Calculated properties

[LAK on r²SCAN geometries] InGaZnO4 (amorphous, low density, 4.75 g/cm³), O atom (bonded to 2 In and 1 Zn at 1.93 to 2.06 Å), defect-free, quenched sample 4 (remark: such values missed their lab check; a learned potential made the glass): C_Q(¹⁷O) = 5.19 MHz